First-principles data

ordered Sn0.7Ge0.3O2 (Cmmm) / r²SCAN / formation energy: -1.81 eV/atom
Sc3ZrGaSi2Te (Cmcm) / r2SCAN+rVV10 / formation energy: -0.97 eV/atom
CuBe3 (P-4m2) / r²SCAN / formation energy: -0.12 eV/atom
ordered Mg0.25Zn0.75Te (P-43m) / r²SCAN / formation energy: -0.68 eV/atom
Cu2GeI4 (R-3m) / r2SCAN+rVV10 / formation energy: -0.23 eV/atom
Mg10In2O13 (P-1) / r²SCAN / formation energy: -2.69 eV/atom
Ca7BeNb8F48 (P1) / r²SCAN / formation energy: -3.57 eV/atom
YSc5N6 (C2/m) / r²SCAN / formation energy: -2.10 eV/atom
CoScTe (F-43m) / r²SCAN / formation energy: -0.77 eV/atom
Ba2CaB2N4 (P2_1/c) / r2SCAN+rVV10 / formation energy: -1.33 eV/atom
RhAuGe2 (P-3m1) / r²SCAN / formation energy: -0.18 eV/atom
SrPdO3 (Cmcm) / r²SCAN / formation energy: -1.61 eV/atom